Formula	Space group	System	Functional	E_surf [J/m^2]
(11-20) wurtzite indium(III) nitride surface	P63mc	5.4 Å thick	DFT (r2SCAN)	1.57